When Li2Pd2Sn [R3m] is calculated with r2SCAN, the density is 7.52 g/cm³, the cohesive energy is 3.50 eV/atom and the states at Fermi level is 0.302 per eV per atom.
When LiSnN [P3m1] is calculated with vdW-DF-cx, the volume is 15.0 Å³ per atom.